## trigonal Sr2CdZnO2Te2 (P3m1, trigonal)
MACE-MPA-0 (machine-learned potential) results
bulk modulus: 38 GPa

## orthorhombic Sc2IrCrO8 (Cmmm, orthorhombic)
PET-OMat-S (machine-learned potential) results
bulk modulus: 145 GPa

## rhombohedral BaCaAsBr (R-3m, rhombohedral)
SevenNet-0 (machine-learned potential) results
bulk modulus: 27 GPa

## AlInSe3 (R3m)
r2SCAN+D3(BJ) results
bulk modulus: 37 GPa

## trigonal Hf3Ta2WN6 (P3m1, trigonal)
SevenNet-l3i5 (machine-learned potential) results
bulk modulus: 298 GPa

## trigonal SrB2O3F2 (P31m, trigonal)
DFT (PBEsol) results
bulk modulus: 88 GPa

## orthorhombic WNb2MoAs4 (Pmm2, orthorhombic)
PET-OMAD-S (machine-learned potential) results
bulk modulus: 174 GPa

## tetragonal BaScGeF (P4/nmm, tetragonal), fixed BaScSiF cell
DFT (r2SCAN) results
bulk modulus: 45 GPa

## orthorhombic Ta2Cd (Fmmm, orthorhombic)
DFT (r2SCAN) results
bulk modulus: 155 GPa

## K2HgSiSe4 (I-42m)
DFT (PBEsol) results
bulk modulus: 24 GPa

## orthorhombic CrCu5 (Cmmm, orthorhombic)
PET-OMat-S (machine-learned potential) results
bulk modulus: 128 GPa

## tetragonal Ba2TaGeO6 (P4/mmm, tetragonal), fixed Ba2TaSnO6 cell
MACE-MPA-0 (machine-learned potential) results
bulk modulus: 100 GPa

## Ba2NbIrO6 (Fm-3m)
SevenNet-l3i5 (machine-learned potential) results
bulk modulus: 159 GPa

## tetragonal GeCO4 (I-4, tetragonal)
hybrid DFT (HSE06) results
bulk modulus: 66 GPa

## monoclinic Pd2BiSbAs2 (P21, monoclinic)
PET-OMat-S (machine-learned potential) results
bulk modulus: 90 GPa

## Sc5HfCu4 (P4/mmm)
DFT (PBEsol) results
bulk modulus: 93 GPa

## PdCuAuIn (Pmmm)
DFT (PBEsol) results
bulk modulus: 154 GPa

## hexagonal MnPtAl (P63/mmc, hexagonal)
MACE-MPA-0 (machine-learned potential) results
bulk modulus: 151 GPa

## CsAcSe2 (P63/mmc)
SevenNet-l3i5 (machine-learned potential) results
bulk modulus: 25 GPa

## orthorhombic ZrPt6Ag (Amm2, orthorhombic)
EAM (force field) results
bulk modulus: 191 GPa

## monoclinic Cr3Te2Se2 (C2/m, monoclinic)
PET-OMat-S (machine-learned potential) results
bulk modulus: 44 GPa

## cubic potassium metatantalate, initialized in Pm-3m symmetry
DFT (r2SCAN) results
bulk modulus: 210 GPa
experiment: bulk modulus = 230 GPa

## Ti5Ru4Al (P4/mmm)
DFT (PBEsol) results
bulk modulus: 198 GPa

## trigonal CaPbTeO6 (P312, trigonal), fixed SrPbTeO6 cell
DFT (PBEsol) results
bulk modulus: 62 GPa

## tetragonal NiAgIr6 (P4/mmm, tetragonal), fixed PtAgIr6 cell
PET-OMat-S (machine-learned potential) results
bulk modulus: 221 GPa

## monoclinic Sc4TiAsTe2 (P2/m, monoclinic)
DFT (r2SCAN) results
remark: not the ground state
bulk modulus: 59 GPa

## rhombohedral MgGe2 (R-3m, rhombohedral)
DFT (PBEsol) results
bulk modulus: 56 GPa

## PbZnOTe (P63mc)
DFT (PBEsol) results
bulk modulus: 58 GPa

## trigonal PtS2 (platinum disulphide) (P-3m1, trigonal), fixed NiS2 cell
rev-vdW-DF2 results
bulk modulus: 132 GPa

## trigonal Zr2SeS (P-3m1, trigonal)
MACE-MPA-0 (machine-learned potential) results
bulk modulus: 152 GPa

## orthorhombic Mo2Ni3Au3 (Pmmn, orthorhombic)
MACE-MPA-0 (machine-learned potential) results
bulk modulus: 206 GPa

## Ce2SnO (P4/nmm)
SevenNet-0 (machine-learned potential) results
bulk modulus: 67 GPa